compound; symmetry; case; method; remark; result
Pb2MnNSb; P4/mmm, No. 123; using the Pb2CaNSb cell parameters; vdW-DF-C09; -; "density of electronic states g(E) within roughly 0.2 eV on either side of the Fermi level 0.431 states/eV per atom; electron spin polarization in an energy window around EF -13.28 %; highest spin moment of any atom 4.446 Bohr magnetons"
niobium boride Nb3B4; Immm, No. 71; +2% biaxial (100) strain at constant perpendicular cell length; DFT (LDA); -; "density of electronic states g(E) within roughly 0.2 eV on either side of the Fermi level 0.302 states/eV per atom; energy difference ΔE with respect to the unstrained lattice 17.52 meV/atom; average in-plane stress (σxx + σyy)/2 (tensile > 0) 13.15 GPa"
FePdPtAu5 intermetallic; Pmm2, No. 25; -; MS-PBEl; not the ground state; "density of electronic states g(E) within roughly 0.2 eV on either side of the Fermi level 0.488 states/eV per atom; electron spin polarization in an energy window around EF -31.64 %; highest spin moment of any atom 3.308 Bohr magnetons"
BaPbMnZn2As2O2; I4mm, No. 107; -; DFT-PBEsol; -; "density of electronic states g(E) within roughly 0.2 eV on either side of the Fermi level 0.261 states/eV per atom; electron spin polarization in an energy window around EF -60.05 %; highest spin moment of any atom 3.964 Bohr magnetons"
Nb5Mn4Cu intermetallic; P4/mmm, No. 123; -; DFT-r2SCAN; -; density of electronic states g(E) within roughly 0.2 eV on either side of the Fermi level 0.422 states/eV per atom
silver germanide Ag5Ge; Amm2, No. 38; -; DFT-PBEsol; -; density of electronic states g(E) within roughly 0.2 eV on either side of the Fermi level 0.318 states/eV per atom
cerium iron boride CeFe3B2; P6/mmm, No. 191; -; PBEsol+SOC; -; "density of electronic states g(E) within roughly 0.2 eV on either side of the Fermi level 1.046 states/eV per atom; highest spin moment of any atom 0.233 Bohr magnetons; largest orbital moment magnitude on any atom 0.030 Bohr magnetons"
ZrTi2W; P4/mmm; -; DFT-PBEsol; -; "density of electronic states g(E) within roughly 0.2 eV on either side of the Fermi level 1.545 states/eV per atom; mean magnitude of the group velocity on the Fermi surface 3.116 10⁵ m/s"
uranium silicide U3Si; I4/mcm, No. 140; -; GAM; -; density of electronic states g(E) within roughly 0.2 eV on either side of the Fermi level 2.499 states/eV per atom
Sc4ZrAg intermetallic; P4/mmm, No. 123; -; DFT-r2SCAN; -; density of electronic states g(E) within roughly 0.2 eV on either side of the Fermi level 1.391 states/eV per atom
Ca6Mg2N; Fm-3m; -; DFT-HSE06; -; density of electronic states g(E) within roughly 0.2 eV on either side of the Fermi level 0.670 states/eV per atom
ordered Ti2Sn0.5Si0.5C; P-6m2, No. 187; +0.5% uniaxial deformation along [11-20]; DFT-PBEsol; -; "density of electronic states g(E) within roughly 0.2 eV on either side of the Fermi level 0.401 states/eV per atom; energy difference ΔE with respect to the unstrained lattice 0.234 meV/atom; uniaxial stress (+ tensile, − compressive) 1.227 GPa"